First-principles data

BEEF-vdW on rev-vdW-DF2 geometries predicts that an ordered monolayer of the thiol C11H24OS (R-SH → RS* + ½ H2, R = 11-hydroxyundecyl) on bare Co(0001) (5.44 molecules per nm², 2 per cell) (remark: not checked against measurements; uncertain by about 0.2 μB) has a change in the ferromagnetic slab's spin moment on coating of -0.4 μB per molecule. rev-vdW-DF2 predicts that an ordered monolayer of the thiol C2H6S (R-SH → RS* + ½ H2, R = ethyl) on bare Ni(111) substrate (5.5 molecules per nm², 2 per cell) (remark: not checked against measurements; uncertain by about 0.2 μB) has a change in the ferromagnetic slab's spin moment on coating of -0.3 μB per molecule.